DFT results

We ran optB88-vdW//rev-vdW-DF2 on the elementary step SiCl2F2* → SiCl2F* + F* on the Ni-terminated (100) surface of δ-Ni2Si (axes b < a < c) (remark: not checked against measurements) and found that its reaction energy (each species adsorbed separately) is -0.27 eV.